First-principles data

Task: estimate the LDA result for Sb substituting for Te in Ga2TeSe (P-6m2) (1 in 8) (remark: doubtful: it includes the strain energy of another functional's geometry).
Answer: ΔE_sub 1.10 eV

Q: What does PBEsol give for Pb_Ga in Sc2InGaO6 (#146) (1/4 substitution)?
A: The ΔE_sub is 3.32 eV.

Task: estimate the BLYP result for Hf_Ta (site 2 of 2) in TiTa3C4 (#47) (1/12 substitution) (remark: doubtful: it includes the strain energy of another functional's geometry).
Answer: ΔE_sub -0.78 eV

Q: What does PBE give for Sc_Ti in TiSi (#65) (1/16 substitution) (remark: doubtful: it includes the strain energy of another functional's geometry)?
A: The ΔE_sub is 0.25 eV.

Task: estimate the PET-OMAD-S (machine-learned potential) result for Zr_Nb in BaNbS3 (#194) (1/6 substitution).
Answer: ΔE_sub -1.63 eV

Q: What does PET-OMAD-S+D3(BJ) (machine-learned potential) give for Ge_Ga (next to 3 As and 1 P) in CuPt-ordered GaP0.5As0.5 (1/14 substitution)?
A: The ΔE_sub is 0.64 eV.

Q: What does PBEsol give for Mg_Al (site 5 of 6) in Al6PAs5 (#6) (1/12 substitution)?
A: The ΔE_sub is 0.90 eV.

Task: estimate the MACE-MPA-0 (machine-learned potential) result for Cd_Zn in Ba2ZnSb2 (#15) (1/6 substitution).
Answer: ΔE_sub 0.12 eV

Task: estimate the LDA result for As_S (next to 3 Ge and 3 Sc) in Sc2Ge2S5 (#164) (1/20 substitution) (remark: doubtful: it includes the strain energy of another functional's geometry).
Answer: ΔE_sub 1.55 eV

Task: estimate the PBEsol result for Ca_Sr (12-fold site) in Ruddlesden–Popper Sr3Ti2O7 (#139) (1/12 substitution).
Answer: ΔE_sub 0.37 eV

Task: estimate the PBE result for I_Se (next to 3 Bi) in a sheet of Bi3SbSe3Te3 (1/6 substitution).
Answer: ΔE_sub 0.32 eV

Q: What does RPBE give for As substituting for Se in NaInSe2 (R-3m) (1 in 14) (remark: doubtful: it includes the strain energy of another functional's geometry)?
A: The ΔE_sub is 2.17 eV.